Computed values

When trigonal Pt2PdTe6 [P-31m] is calculated with GGA-PBEsol, the volume is 24 Å³/atom. When ZnCdAs8 [P-1] is calculated with GGA-PBEsol, the volume is 23 Å³/atom.